Simulation summary

According to optB88-vdW, the (112̄0) facet of Ti₂GaC (titanium gallium carbide) (space group R3m, No. 160) (4.6-Å-thick slab) has a calculated E_gap of 0.0 eV. At the HSE06 hybrid DFT level, the (1 0 0) facet of LaZn₃Si (lanthanum zinc silicide) (space group I4mm, No. 107) (6.2-Å-thick slab) shows a work function Φ of 3.6 eV. At the HSE06 hybrid DFT level, intermetallic Ba₃Ga₂ (space group C2/c, No. 15) shows a calculated E_gap of 0.0 eV. According to optPBE-vdW, a Sb_Zn center in barium zinc diphosphate (space group P1̄, No. 2) (1 out of 4) has a net spin magnetisation per cell of 1 μ_B and a highest spin magnetic moment among all atomic sites of 0.386 μ_B. At the optB88-vdW level, a (110) film of MgY2Ag (about 10 Å thick, with Au for the outermost Ag) shows a mean density of states in a window of roughly ±0.2 eV centred on E_F of 1.044 states/eV per atom. According to r²SCAN+SOC, Zr substituting for Y (site 1 of 3) in Y7Rh3 (space group P63mc) (1 in 28) has a substitution energy of 0.3 eV. At the MACE-MPA-0 (machine-learned potential) level, a Fe_Pd center in intermetallic TiPdNi₄ (space group F4̄3m, No. 216) (1 out of 4) shows a substitution energy of 0.6 eV. According to DFT (PBEsol), intermetallic Au₃Ag₄Sn₂ (space group C2/m, No. 12) has a mean density of states in a window of roughly ±0.4 eV centred on E_F of 0.308 states/eV per atom. At the HSE12s level, the (0 0 1) facet of YRe₄Si₂ (yttrium rhenium silicide) (space group P4₂/mnm, No. 136) (6.2-Å-thick slab) shows a mean density of states in a window of roughly ±0.2 eV centred on E_F of 0.578 states/eV per atom. According to v2-sregTM, Au₅Ag₂In₆Sb₂ (gold silver indium antimonide) (space group P1, No. 1) has a mean density of states in a window of roughly ±0.4 eV centred on E_F of 0.320 states/eV per atom. According to rev-vdW-DF2, In₂TeS₄ (space group C2/m, No. 12) has an effective mass of electrons of 0.31 m₀. According to r2SCAN meta-GGA, a (10-11) film of CoPt4 (about 7 Å thick ({733} on the underlying cubic axes), with Ni for the outermost Pt) has a work function Φ of 5.2 eV. According to TASK, intermetallic TiTa (space group P4/mmm, No. 123) has a mean density of states in a window of roughly ±0.4 eV centred on E_F of 1.507 states/eV per atom. At the DFT (PBEsol) level, a Nb_Mo center (site 2 of 2) in intermetallic V₅Mo₃ (space group P4/mmm, No. 123) (1 out of 12) shows a substitution energy of 0.5 eV. According to r²SCAN+rVV10, intermetallic SrHg₂InBi (space group C2/m, No. 12) has a mean density of states in a window of roughly ±0.4 eV centred on E_F of 0.265 states/eV per atom. According to r2SCAN meta-GGA, a neutral Hf vacancy (site 1 of 2) in ScIn2Hf4N7 (space group C2/m) (28-atom cell, from the pure elements) has a formation enthalpy of 1.8 eV. At the HISS level, the (1 0 0) facet of intermetallic V₂Mo₅ (space group C2/m, No. 12) (9.6-Å-thick slab) shows a mean density of states in a window of roughly ±0.2 eV centred on E_F of 0.606 states/eV per atom. At the r2SCAN meta-GGA level, an In_Cd center in Cd₂HgS₂Te (space group I4̄m2, No. 119) (1 out of 10) (remark: doubtful: the k-mesh, or the interpolation on it, may be too coarse) shows a ⟨d_NN⟩ (dopant site, 4-fold coordination) of 2.694 Å. According to r2SCAN meta-GGA, ordered In₀.₄Al₀.₄Ga₀.₂P₀.₈As₀.₂ (space group Imm2, No. 44) (remark: doubtful) has an effective mass of electrons of 0.38 m₀. According to DFT (PBEsol), an Y_Pt center in tetragonal platinum monosulfide (1 out of 16) has a calculated largest energy gap near the Fermi level of 0.453 eV and a calculated electronic gap between occupied and empty levels of 0.000 eV. Experimentally, undoped PtS (P42/mmc) has an optical gap of 0.8 eV (298 K). At the r2SCAN meta-GGA level, a neutral Ti vacancy in Ti2TaZn6 (space group P6/mmm) (27-atom cell) shows an average outward displacement of the defect's nearest neighbors of -0.004 Å and a maximum host-atom displacement of 0.077 Å. At the DFT (PBEsol) level, the (010) surface of Fe5Ni (space group C2/m) (14.6 Å film) (remark: not the ground state; doubtful) shows a specific surface energy of 3.0 J/m2. According to DD-r²SCANH, an I_S center in germanium(IV) sulfide (space group I4̄2d, No. 122) (1 out of 20) has a calculated electronic gap between occupied and empty levels of 1.871 eV, a net spin magnetisation per cell of 1 μ_B and a highest spin magnetic moment among all atomic sites of 0.233 μ_B. At the mBEEF level, the (1 0 0) facet of CeFe₂P₂ (cerium iron phosphide) (space group I4/mmm, No. 139) (7.6-Å-thick slab) (remark: doubtful: it includes the strain energy of another functional's geometry) shows a specific surface energy of 1.8 J/m2. At the DFT (PBEsol) level, In₃Ga₃P₄Sb₂ (space group Pmm2, No. 25) shows a calculated electronic gap between occupied and empty levels of 0.000 eV. At the BLYP level, the (001) surface of CaPdAs2 (space group Cmcm) (9.3 Å film) shows a mean density of states in a window of roughly ±0.2 eV centred on E_F of 0.555 states/eV per atom. At the DFT (PBEsol) level, a Ge_As center (site 1 of 2) in Ga₅As₃Se₃ (space group Pmm2, No. 25) (1 out of 12) (remark: doubtful: the moment doesn't fit the electron count, so bands are partly filled on this k-mesh) shows a net spin magnetisation per cell of 0.545 μ_B and a highest spin magnetic moment among all atomic sites of 0.053 μ_B. At the PET-OMat-S (machine-learned potential) level, a neutral Vac_Bi center in intermetallic La₃Sn₄Bi (space group I4/mcm, No. 140) (pure-element reservoirs, 32-atom supercell) shows a formation enthalpy of 1.7 eV. At the PET-MAD-S 1.6 (machine-learned potential) level, the (1 0 0) facet of ZrTaN₃ (zirconium tantalum nitride) (space group Pnma, No. 62) (8.6-Å-thick slab) shows a specific surface energy of 1.2 J/m2. At the r²SCAN+rVV10 level, an Al_Cd center (next to 4 S) in Pb₃Cd₃S₄Se₂ (space group Cm, No. 8) (1 out of 9) shows a substitution energy of -0.6 eV. According to r²SCAN+D3(BJ), an isolated sheet of Hf₂Sn₃S₉Se (space group Cm, No. 8) (N = 2 layers) has a calculated E_gap of 1.3 eV. At the r²SCAN+rVV10 level, the (1 0 0) facet of intermetallic TaRhNiZn (space group I4̄m2, No. 119) (3.9-Å-thick slab) shows a work function Φ of 4.7 eV.